Computed values

When Ag5 F1 Se2 (space group Cm) is calculated with DFT-r2SCAN, the ε2^inter(3 eV) is 8.4 and the ε2^inter(5 eV) is 6.2.